Computed values

r²SCAN predicts that tetragonal LiZnCoF6 (P4_2nm, No. 102) has a maximum site-projected spin moment of 3.240 Bohr magnetons. TPSS predicts that tetragonal Pb2TiTaO6 (P4/mmm, No. 123) (-1% axial strain in the [100] direction) (remark: doubtful) has a maximum site-projected spin moment of 0.438 Bohr magnetons. r²SCAN gives tetragonal NaHgCrF6 (P4_2nm, No. 102) a maximum site-projected spin moment of 2.870 Bohr magnetons. GGA-PBE gives cubic CeB6 (Pm-3m, No. 221) a maximum site-projected spin moment of 0.601 Bohr magnetons. When it is measured, the ordered moment is 0.7 μB (CaB6 type, for Ce, 1.3 K). GGA-PBEsol predicts that orthorhombic ErNbO4 (Cmmm, No. 65) has a maximum site-projected spin moment of 2.868 Bohr magnetons. PBE+U predicts that Sr4V6O13 (I-43m) has a maximum site-projected spin moment of 1.920 Bohr magnetons. r²SCAN predicts that CsRb2FeF5 (P4/mbm) has a maximum site-projected spin moment of 3.700 Bohr magnetons. GGA-PBE gives Zr10Cr3Ge (Ama2) a maximum site-projected spin moment of 1.780 Bohr magnetons.